α-O2Pb (Pbcn, No. 60), Cr_{Pb}, substitution level 1/8 by MS-B86bl (remark: doubtful: it includes the strain energy of another functional's geometry) => substitutional energy -2.53 eV
Ge4NiPt4Ru (Amm2, No. 38), neutral V_{Ge} (next to 1 Ni and 6 Pt), 30-atom supercell, referenced to the pure elements by r²SCAN+rVV10 => energy of formation 2.33 eV
MgAu2Bi (P4/mmm), (110) surface, 12.1 Å film by DFT-HSE06 => theoretical energy band gap 0.00 eV
CdHgTe4Zn2(010) slab (Cm, No. 8), 6.6 Å thick layer by DFT-r2SCAN => ionization potential 5.55 eV
Hf8Si(100) slab (I4/mmm, No. 139), 18.6 Å thick layer by DFT-HSE06 => N(E) within ~0.2 eV of EF 0.693 states/eV per atom
LuO4Y (Cm, No. 8) by TM => harmonic average of the effective mass of holes over crystal directions 2.097 m_e
CaCu2Ge(10-10) slab (P6_3/mmc, No. 194), 7.1 Å thick layer by DFT (LDA) (remark: doubtful) => N(E) within ~0.2 eV of EF 0.285 states/eV per atom
CsF6KSe (P312, No. 149), neutral K_{i}, 27-atom supercell, referenced to the pure elements by SevenNet-l3i5 (machine-learned potential) => energy of formation -2.65 eV
Ba2YMoO6 (Fm-3m), (110) surface, 8.8 Å film by DFT-PBEsol => N(E) within ~0.2 eV of EF 0.452 states/eV per atom
In2NSc6(111) slab (Fm-3m, No. 225), 5.1 Å thick layer by DFT (LDA) => N(E) within ~0.2 eV of EF 1.484 states/eV per atom
Mg2PtSiSr(100) slab (I4mm, No. 107), 8.8 Å thick layer by DFT-HSE06 => workfunction 3.39 eV
Zr4AuC2As (P-6m2), Hf substituting for Zr (site 2 of 2), 1 in 16 by DFT-PBEsol => N(E) within ~0.4 eV of EF 0.538 states/eV per atom
CuSiY (P6_3/mmc, No. 194), neutral V_{Cu}, 24-atom supercell, referenced to the pure elements by DFT-r2SCAN => energy of formation 1.30 eV
CuNi (I4_1/amd, No. 141) by r²SCAN+SOC => N(E) within ~0.2 eV of EF 1.260 states/eV per atom
Ir4Ti4Zr5(101) slab (I4/m, No. 87), 7.9 Å thick layer by DFT-r2SCAN => γ_surf 1.89 J m-2
Sc2Te3(10-10) slab (R-3, No. 148), 8.1 Å thick layer by vdW-DF-cx => electron affinity (EA) 4.51 eV
D019 WCo3 (P63/mmc), Li substituting for Co, 1 in 18 by DFT-r2SCAN => N(E) within ~0.4 eV of EF 0.627 states/eV per atom, spin polarisation of the electronic states near the Fermi level -1.87 %, net spin magnetic moment per cell 6.945 μB, maximum local spin moment 0.811 μB
MgNi6Ge6 (P6/mmm), (10-11) surface, 11.4 Å film by DFT-HSE06 => N(E) within ~0.2 eV of EF 0.292 states/eV per atom
F7GaRbSc (Amm2, No. 38) by DFT-PBEsol (remark: doubtful) => harmonic average of the effective mass of holes over crystal directions 6.853 m_e
Mo5NbW2 (I4/mmm, No. 139), neutral Nb_{W}, 32-atom supercell by DFT-PBEsol => N(E) within ~0.4 eV of EF 0.491 states/eV per atom
SbSi2Te3Y6 (P-1, No. 2), neutral V_{Si}, 36-atom supercell by DFT-r2SCAN => N(E) within ~0.4 eV of EF 0.314 states/eV per atom
L12 MnPd3(111) slab, 8.9 Å thick layer by DFT-PBEsol => workfunction 4.91 eV
BFe2SiY (I4mm, No. 107) by PBEsol+DMFT => largest persistent d-electron local moment in the paramagnet 1.209 μB, largest instantaneous d-shell magnetic moment 2.064 μB
Y2Cu2Ga (Cmmm), (110) surface, 7.7 Å film by optPBE-vdW => workfunction 3.21 eV
Co3Ge2Ru3Si (P-62m, No. 189) by optB88-vdW => magnetic moment per atom 0.60 Bohr magnetons per atom
NbSe4Sn (C2/m, No. 12), nanosheet, N = 2 layers by r²SCAN+D3(BJ) (remark: doubtful) => workfunction 5.51 eV
Fe2Ni7 (P-62m, No. 189) by PBEsol+DMFT => largest persistent d-electron local moment in the paramagnet 2.371 μB, largest instantaneous d-shell magnetic moment 2.660 μB
Ti2Ir6B (Fm-3m), neutral Ir vacancy, 36-atom cell by DFT-r2SCAN => average displacement of first-nearest-neighbor atoms away from the defect site -0.541 Å, largest displacement magnitude among host-lattice atoms 0.541 Å
NaO6RuSr2 (P2_1/c, No. 14), neutral V_{O} (site 2 of 3), 40-atom supercell, referenced to the pure elements by DFT-PBEsol => energy of formation 0.68 eV
Ba2FeHfO6 (Fm-3m, No. 225), Cl_{O}, substitution level 1/18 by DFT-HSE06 => N(E) within ~0.4 eV of EF 0.068 states/eV per atom, spin polarisation of the electronic states near the Fermi level 100 %, net spin magnetic moment per cell 13 μB, maximum local spin moment 3.895 μB
Cd2InVAs4 (I-4), Mo substituting for V, 1 in 4 by DFT-r2SCAN => N(E) within ~0.4 eV of EF 0.246 states/eV per atom
CdCu2SSe3Sn (Cm, No. 8), Te_{Se} (site 2 of 2), substitution level 1/12 by DFT (LDA) (remark: doubtful: it includes the strain energy of another functional's geometry) => substitutional energy 0.50 eV